First-principles data

Crystal; Symmetry; Functional; Result
Tl3Pu2SnTe6; C2/m; r2SCAN+rVV10; "5s orbital population per Sn atom (occupied states) 1.9; centre of gravity of the occupied Sn 5s states with respect to the Fermi energy -5.45 eV; 5p orbital population per Sn atom (occupied states) 1.8; 5s orbital population per Te atom (occupied states) 1.7; centre of gravity of the occupied Te 5s states with respect to the Fermi energy -10.61 eV; 5p orbital population per Te atom (occupied states) 4.3"
Cr2ThB6; Immm, orthorhombic; r2SCAN; "6d orbital population per Th atom (occupied states) 2.4; centre of gravity of the occupied Th 6d states with respect to the Fermi energy -4.29 eV; 5f orbital population per Th atom (occupied states) 0.8; centre of gravity of the occupied Th 5f states with respect to the Fermi energy -1.88 eV; 3d orbital population per Cr atom (occupied states) 5.1; centre of gravity of the occupied Cr 3d states with respect to the Fermi energy -2.72 eV"
YbTl; Pm-3m; r2SCAN; "6p orbital population per Tl atom (occupied states) 2.0; centre of gravity of the occupied Tl 6p states with respect to the Fermi energy -1.80 eV"
Ca2Rh4Ge3Sb; P-4m2; r2SCAN; "4d orbital population per Rh atom (occupied states) 8.5; centre of gravity of the occupied Rh 4d states with respect to the Fermi energy -2.84 eV; 4s orbital population per Ge atom (occupied states) 1.5; centre of gravity of the occupied Ge 4s states with respect to the Fermi energy -9.23 eV; 4p orbital population per Ge atom (occupied states) 2.9; centre of gravity of the occupied Ge 4p states with respect to the Fermi energy -3.62 eV"
Pb2BO3F; P6_3/m, hexagonal; r2SCAN; "2p orbital population per O atom (occupied states) 4.9; band center ε_2p − E_VBM of occupied O states -2.71 eV; 2p orbital population per F atom (occupied states) 5.6; band center ε_2p − E_VBM of occupied F states -2.85 eV"
C34H20F4O2; P-1; r2SCAN+rVV10; "2p orbital population per F atom (occupied states) 5.0; band center ε_2p − E_VBM of occupied F states -7.78 eV"
BiAu2Er5; I4/mcm, tetragonal; r2SCAN; "6p orbital population per Bi atom (occupied states) 3.8; centre of gravity of the occupied Bi 6p states with respect to the Fermi energy -2.98 eV"
CdKBr2Cl; P2_1/m, monoclinic; r2SCAN+rVV10; "3p orbital population per Cl atom (occupied states) 5.7; band center ε_3p − E_VBM of occupied Cl states -1.05 eV"